Compound & Symmetry & Method & Result & measured \\
\hline
AgCuCdGeSe4 & I-4 & r²SCAN+rVV10 & energy above hull 13 meV/atom; cohesive energy 3.31 eV/atom; density 5.75 g/cm³ & - \\
CdVO3Cl & Pnma & r²SCAN & energy above hull 4 meV/atom; cohesive energy 4.66 eV/atom; density 4.14 g/cm³ & - \\
Sr6ZrO8 & Fm-3m & r²SCAN & energy above hull 19 meV/atom; cohesive energy 5.77 eV/atom; density 4.74 g/cm³ & - \\
Sr(OH)2·H2O & Pmc21 & r²SCAN+rVV10 & energy above hull 0.0 meV/atom; cohesive energy 4.16 eV/atom; density 3.16 g/cm³ & - \\
MgBeSi2P4 & I-4 & r²SCAN & energy above hull 54 meV/atom; cohesive energy 3.98 eV/atom; density 2.36 g/cm³ & - \\
BaSr2V2O8 & R-3m & r²SCAN & energy above hull 0.0 meV/atom; cohesive energy 6.03 eV/atom; density 4.77 g/cm³ & - \\
Ag6VF12 & R-3 & r²SCAN & energy above hull 17 meV/atom; cohesive energy 3.47 eV/atom; density 5.41 g/cm³ & - \\
BaAgAuGeS4 & C2 & r²SCAN+rVV10 & energy above hull 10 meV/atom; cohesive energy 4.09 eV/atom; density 5.56 g/cm³; formation energy with spin-orbit coupling -0.888 eV/atom & - \\
PbBiO2Cl & Cmcm & r²SCAN & energy above hull 0.0 meV/atom; cohesive energy 3.85 eV/atom; density 8.13 g/cm³; formation energy with spin-orbit coupling -1.286 eV/atom & density 8.16 g/cm³ (perite) \\
MgZn2P2 & P-3m1 & r²SCAN & energy above hull 0.0 meV/atom; cohesive energy 2.77 eV/atom; density 4.17 g/cm³ & - \\
VSF3 & P21/c & r²SCAN+U & energy above hull 275 meV/atom; density 3.15 g/cm³ & - \\
matlockite-type BaBrF & P4/nmm & r²SCAN+rVV10 & energy above hull 0.0 meV/atom; cohesive energy 5.01 eV/atom; density 5.25 g/cm³ & density 4.96 g/cm³ (291 K) \\
Cu2CdSnTe3S & Cm & r²SCAN+rVV10 & energy above hull 32 meV/atom; cohesive energy 3.25 eV/atom; density 5.88 g/cm³; formation energy with spin-orbit coupling -0.289 eV/atom & - \\
half-Heusler FeTiTe & - & r²SCAN & energy above hull 150 meV/atom; cohesive energy 4.28 eV/atom; density 7.70 g/cm³; formation energy with spin-orbit coupling -0.399 eV/atom & - \\
SnTaF7 & P21/m & r²SCAN & energy above hull 0.0 meV/atom; cohesive energy 5.07 eV/atom; density 5.82 g/cm³; formation energy with spin-orbit coupling -3.138 eV/atom & - \\
Y4Zr3O12 & P-1 & r²SCAN & energy above hull 0.0 meV/atom; cohesive energy 7.40 eV/atom; density 5.41 g/cm³ & - \\